Task: estimate the r2SCAN on HSE06 geometries result for Mg on B's site in h-BN [P63/mmc] (at the measured lattice, charge 0, spin 1/2, about C1 symmetry, nucleus: N with 2 B at 1.39 to 1.41 Å and 1 Mg at 1.93 Å, 2.72 Å from the atom with the most spin).
Answer: ¹⁴N quadrupole coupling constant e²qQ/h -1.82 MHz and spin-up minus spin-down electron count in the atom's Voronoi cell 0.200 electrons

Q: What does B3LYP-D4/C-PCM give for the TS3 structure on the Si–O cleavage pathway of SiF3-OSi(OH)3 (a molecular model of SiO2) reacting with H3PO4 in water (4 further explicit waters, etchant at 1 mol/L, associative path; at this point: H transfer)?
A: The Si–O distance to the leaving group is 1.828 Å and the imaginary frequency magnitude is 584 cm⁻¹.

Task: estimate the ωB97X-D3(BJ) result for gaseous Ta(N(CH3)2)4(NH2NH).
Answer: dipole moment μ 2.04 D

Task: estimate the LAK on r2SCAN geometries result for an O atom (bonded to 2 In and 1 Ga; 3.34 Å from the defect) at an O vacancy holding two H (charge 0; as two H on metals; the missing O was bonded to 3 In and 1 Zn; nearest metals In at 2.0 Å, Zn at 2.1 Å, In at 2.2 Å, In at 2.3 Å and Zn at 3.6 Å) in amorphous In-Ga-Zn oxide (In:Ga:Zn = 2:1:2) (remark: such values missed their lab check; a learned potential made the glass).
Answer: electric quadrupole coupling constant C_Q of the O-17 nucleus 4.88 MHz

Q: What does r2SCAN+rVV10//rev-vdW-DF2 give for the reaction WOF4* → WOF3* + F* on Si-terminated tetragonal WSi2(112) precovered with 4.8 CH3 per nm² (1.24 nm² cell) (remark: the same calculation in rev-vdW-DF2 missed its lab check on clean surfaces' barriers; the layer rearranges into a higher form than its reference, and a lower one may exist)?
A: The forward barrier E_a,fwd, referenced to the adsorbed reactant is 1.38 eV and the transition-state level on the energy profile, with the gas-phase reactant as zero is 0.98 eV.

Task: estimate the r2SCAN on HSE06 geometries result for a C_O-La_Hf pair in baddeleyite-type HfO2 (charge -2, spin 1/2, on the O site with 4 Hf at a mean 2.20 Å, about C1 symmetry, nucleus: O with 2 Hf at 1.97 to 2.05 Å and 1 La at 2.27 Å, 4.43 Å from the atom with the most spin).
Answer: oxygen-17 quadrupole coupling constant (QCC) 1.63 MHz and spin-up minus spin-down electron count in the atom's Voronoi cell 0.015 electrons

Q: What does r2SCAN meta-GGA give for the Ti_W defect in 2H-WS2 (polytype 2H, measured unit-cell dimensions, charge q = 0)?
A: The mean Bader charge on 6 S atoms at 2.4 Å from the defect centre is -0.75 e, the mean Bader charge on 6 W atoms at 3.2 Å from the defect centre is 1.36 e, the net atomic charge from Bader analysis for one S atom 3.9 Å from the center of the defect is -0.69 e and the mean Bader charge on 2 S atoms at 4.0 Å from the defect centre is -0.69 e.

Task: estimate the r2SCAN on r2SCAN+rVV10 geometries result for a free-standing (111) slab of polar orthorhombic (Pca21) HfO2 with 6 cation layers (polar direction c, 1×2 lateral cell, positive face capped with 2 OH⁻ and negative face with 2 H⁺, 2 La atoms on the Hf sublattice and 1 vacant O site per 90 Å² cell, dopants confined to the outermost cation layer of the positive-polarity face) (remark: not checked against measurements).
Answer: energy to incorporate lanthanum from hexagonal La2O3 while expelling monoclinic HfO2 -1.576 eV per La